DFT results

Crystal	Case	Theory	Remark	Initial-state O 1s binding-energy shift (relative to its element's mean in the defect-free film) [eV]	Initial-state O 1s binding-energy shift (relative to the same atom without the defect) [eV]
amorphous InGaZnO4 (cooled at 270 K/ps)	O atom (bonded to 1 In, 1 Ga and 2 Zn; 3.62 Å from the defect) at interstitial H (charge +1; as a hydroxyl; nearest metals Zn at 2.3 Å, In at 2.6 Å, Ga at 2.6 Å, Zn at 2.7 Å and In at 3.0 Å)	r²SCAN	not checked against measurements; a learned potential made the glass; without the cell's charged background, about 0.2 eV higher per unit of positive charge; with the core hole its sign may differ	0.36	0.02